Computed values

compound & system & theory & intrinsic atomic orbital charge on Rh [e] & mean intrinsic atomic orbital charge per ammonia ligand [e] & mean intrinsic atomic orbital charge per water ligand [e] & intrinsic atomic orbital charge on the most positive H [e] \\
\hline
aqueous [Rh(NH3)2(H2O)4]³⁺ & octahedral, singlet & ωB97M-V/SMD//B3LYP-D4 with no outer waters & 1.34 & 0.39 & 0.22 & 0.455 \\